Computed values

- cubic AlF₃, neutral Heᵢ, 64-site supercell: r2SCAN largest shift of a host atom 0.008 Å